DFT results

With DFT (r2SCAN), we obtain for an O atom (bonded to 1 In and 2 Ga; 3.69 Å from the defect) at an O vacancy (charge +2; the missing O was bonded to 2 In and 1 Zn; nearest metals In at 2.2 Å, In at 2.4 Å, Zn at 2.6 Å, Zn at 3.7 Å and Zn at 3.7 Å) in amorphous InGaZnO4 of low density (5.53 g/cm³) (remark: such values missed their lab check; a learned potential made the glass) a C_Q(¹⁷O) of 5.90 MHz and a quadrupole asymmetry parameter η of 0.25.